Simulation summary

[r²SCAN] Y5Ge3 (P63/mcm, hexagonal): relative increase in electrical resistivity with temperature at 300 K = 0.35 % per K, volume resistivity at 77 K = 22 uOhm cm, resistivity of a 8 nm nanowire along the most favorable of the three axes at 300 K = 150 uOhm cm, 300 K current-weighted mean free path of conduction electrons = 4.0 nm, Drude relaxation time at 300 K = 14 fs, electron thermal conductivity ke at 300 K (WF law) = 5.9 W/m·K
[r²SCAN] Mg3Rh4Si (I4/mmm): relative increase in electrical resistivity with temperature at 300 K = 0.38 % per K, volume resistivity at 77 K = 0.64 uOhm cm, resistivity of a 8 nm nanowire along the most favorable of the three axes at 300 K = 18 uOhm cm, 300 K current-weighted mean free path of conduction electrons = 25 nm, Drude relaxation time at 300 K = 30 fs, electron thermal conductivity ke at 300 K (WF law) = 160 W/m·K
[r²SCAN] In3CuBa (I4mm, tetragonal): relative increase in electrical resistivity with temperature at 300 K = 0.34 % per K, volume resistivity at 77 K = 3.3 uOhm cm, resistivity of a 8 nm nanowire along the most favorable of the three axes at 300 K = 30 uOhm cm, 300 K current-weighted mean free path of conduction electrons = 10 nm, Drude relaxation time at 300 K = 11 fs, electron thermal conductivity ke at 300 K (WF law) = 47 W/m·K
[PBEsol + spin-orbit coupling] WAlB (tungsten aluminum boride) (Cmcm, orthorhombic): relative increase in electrical resistivity with temperature at 300 K = 0.41 % per K, volume resistivity at 77 K = 3.0 uOhm cm, resistivity of a 8 nm nanowire along the most favorable of the three axes at 300 K = 28 uOhm cm, 300 K current-weighted mean free path of conduction electrons = 12 nm, Drude relaxation time at 300 K = 20 fs, electron thermal conductivity ke at 300 K (WF law) = 31 W/m·K
[r²SCAN] Cu3Si (tricopper silicide) (Pmmn, orthorhombic): relative increase in electrical resistivity with temperature at 300 K = 0.37 % per K, volume resistivity at 77 K = 0.86 uOhm cm, resistivity of a 8 nm nanowire along the most favorable of the three axes at 300 K = 13 uOhm cm, 300 K current-weighted mean free path of conduction electrons = 15 nm, Drude relaxation time at 300 K = 15 fs, electron thermal conductivity ke at 300 K (WF law) = 120 W/m·K
[PBEsol + spin-orbit coupling] B33 NiHf (Cmcm, orthorhombic): relative increase in electrical resistivity with temperature at 300 K = 0.35 % per K, volume resistivity at 77 K = 5.9 uOhm cm, resistivity of a 8 nm nanowire along the most favorable of the three axes at 300 K = 37 uOhm cm, 300 K current-weighted mean free path of conduction electrons = 5.2 nm, Drude relaxation time at 300 K = 11 fs, electron thermal conductivity ke at 300 K (WF law) = 24 W/m·K
[PBEsol + spin-orbit coupling] SrAuSi3 (I4mm): relative increase in electrical resistivity with temperature at 300 K = 0.38 % per K, volume resistivity at 77 K = 2.6 uOhm cm, resistivity of a 8 nm nanowire along the most favorable of the three axes at 300 K = 26 uOhm cm, 300 K current-weighted mean free path of conduction electrons = 9.8 nm, Drude relaxation time at 300 K = 10 fs, electron thermal conductivity ke at 300 K (WF law) = 37 W/m·K
[r²SCAN] CeCo4B4-type Rh4YB4: relative increase in electrical resistivity with temperature at 300 K = 0.38 % per K, volume resistivity at 77 K = 11 uOhm cm, resistivity of a 8 nm nanowire along the most favorable of the three axes at 300 K = 79 uOhm cm, 300 K current-weighted mean free path of conduction electrons = 2.0 nm, Drude relaxation time at 300 K = 4.5 fs, electron thermal conductivity ke at 300 K (WF law) = 9.9 W/m·K